First-principles data

[r2SCAN meta-GGA] Si vacancy decorated with 4 H atoms near the interface of Si3N4 on Si(001), depth in Si = 1.2 Å, relative to interface 1 (remark: one site in one model; includes a wider rearrangement of the stack; the carrier is trapped on other atoms nearby; not checked against measurements): binding energy (positive if bound) relative to 4 free H atoms (Fermi level at mid-gap of Si) = 11.28 eV, binding energy (positive if bound) relative to 4 free H atoms (Fermi level at the CBM of Si) = 10.90 eV
[HSE06 hybrid DFT] C vacancy with added 4 H near the interface of nitrided SiO2 on the polar faces of 4H-SiC, nitrided SiO2/4H-SiC interface 1 (Si face, (0001)), 3.8 Å into the 4H-SiC (remark: one site in one model; not checked against measurements): binding energy (positive if bound) relative to 4 free H atoms (charge +2 before and after) = 7.79 eV, binding energy (positive if bound) relative to 4 free H atoms (charge +1 before and after) = 7.68 eV, binding energy (positive if bound) relative to 4 free H atoms (charge 0 before and after) = 9.46 eV, binding energy (positive if bound) relative to 4 free H atoms (Fermi level at the VBM of 4H-SiC) = 7.79 eV, binding energy (positive if bound) relative to 4 free H atoms (Fermi level at mid-gap of 4H-SiC) = 9.45 eV, binding energy (positive if bound) relative to 4 free H atoms (Fermi level at the CBM of 4H-SiC) = 8.36 eV
[HISS] Ge vacancy with added 4 H near the interface of pseudomorphic Si0.5Ge0.5 on Si(001), within Si0.5Ge0.5, 3.5 Å from interface no. 1 (remark: one site in one model; not checked against measurements): binding energy (positive if bound) relative to 4 free H atoms (Fermi level at mid-gap of Si0.5Ge0.5) = 11.72 eV, binding energy (positive if bound) relative to 4 free H atoms (Fermi level at the CBM of Si0.5Ge0.5) = 10.92 eV